[PET-MAD-S 1.6 (machine-learned potential)] Mo2 Ru1 [P-3m1]: lowest optical phonon frequency at Γ (imaginary shown as negative) = 142.5 cm⁻¹
[PET-MAD-S 1.6 (machine-learned potential)] Ag7 P1 [Fm-3m]: lowest optical phonon frequency at Γ (imaginary shown as negative) = 24.00 cm⁻¹
[DFT-PBEsol] C1 Ge3 Si3 Zr1 [Amm2]: lowest optical phonon frequency at Γ (imaginary shown as negative) = -74.99 cm⁻¹
[DFT-PBEsol] F6 Li2 Si1 [P-31m], constrained to the Li₂TiF₆ lattice (remark: doubtful: two programs disagree under PBEsol): lowest optical phonon frequency at Γ (imaginary shown as negative) = -102.2 cm⁻¹
[DFT-HSE06] Ir2 Rh1 V1 [P4/mmm], +2% (110) biaxial strain: lowest optical phonon frequency at Γ (imaginary shown as negative) = 39.88 cm⁻¹
[MACE-MPA-0 (machine-learned potential)] Ti₂ZnN MAX phase, -2.4% uniaxial deformation along [1-100]: lowest optical phonon frequency at Γ (imaginary shown as negative) = 66.45 cm⁻¹
[DFT-PBEsol] La3YS4 [Cmmm]: lowest optical phonon frequency at Γ (imaginary shown as negative) = 88.45 cm⁻¹, λ = 0.403, electronic MFP λe (T = 300 K) = 7.253 nm
[DFT-PBEsol] ordered HgS₀.₁₂₅Se₀.₈₇₅ [P3m1]: lowest optical phonon frequency at Γ (imaginary shown as negative) = 13.01 cm⁻¹, mean κ_lat (T = 300 K) = 0.823 W/mK, κL perpendicular to c at 300 K = 0.720 W/mK, κph ∥ c at 300 K = 1.027 W/mK, orientation-averaged phonon thermal conductivity at 300 K for isotopically pure material = 0.825 W/mK